Calculations on an ordered monolayer of the alcohol C8H18O (R-OH → RO* + H*, R = octyl, H* on a surface anion) on clean monoclinic HfO2(001) (2.53 molecules/nm², 2 per cell) with BEEF-vdW on rev-vdW-DF2 geometries (remark: not checked against measurements) yield a ΔE_rxn per molecule (vs uncoated surface + gas, negative if favourable) of -2.14 eV.
Calculations on an ordered monolayer of the phosphonic acid C11H23O3P (R-PO(OH)2 → RPO3H* + H*, R = undec-10-enyl, H* on a surface anion) on bare α-Al2O3(0001) (5.11 molecules per nm², 1 per cell) with BEEF-vdW on rev-vdW-DF2 geometries (remark: not checked against measurements; protons moved, so the layer isn't quite the equation's product; includes a rearrangement of the surface) yield a ΔE_rxn per molecule (vs uncoated surface + gas, negative if favourable) of -3.36 eV.
Calculations on an ordered monolayer of the phosphonic acid C12H11O3P (R-PO(OH)2 → RPO3H* + ½ H2, R = biphenyl-4-yl) on bare Cu(100) surface (4.51 molecules/nm², 2 per cell) with r²SCAN+rVV10 on rev-vdW-DF2 geometries (remark: not checked against measurements) yield a ΔE_rxn per molecule (vs uncoated surface + gas, negative if favourable) of -2.69 eV and a work function of the surface without the monolayer of 4.65 eV.
With optB88-vdW on rev-vdW-DF2 geometries, we obtain for an ordered monolayer of the carboxylic acid C13H23F3O2 (R-COOH → RCOO* + ½ H2, R = 12,12,12-trifluorododecyl) on bare Mo(110) surface (4.77 molecules/nm², 1 per cell) (remark: not checked against measurements; a carboxylate has bent over, and binds through its carbon too) a ΔE_rxn per molecule (vs uncoated surface + gas, negative if favourable) of -3.74 eV.
With optB88-vdW on rev-vdW-DF2 geometries, we obtain for an ordered monolayer of the phosphonic acid C12H11O3P (R-PO(OH)2 → RPO3H* + ½ H2, R = biphenyl-4-yl) on bare Ru(0001) surface (3.17 molecules/nm², 1 per cell) (remark: not checked against measurements) a ΔE_rxn per molecule (vs uncoated surface + gas, negative if favourable) of -2.89 eV.